When Cd3ZnSe3Te in Cm is calculated with DFT (PBEsol), the formation energy from the elements is -0.52 eV per atom.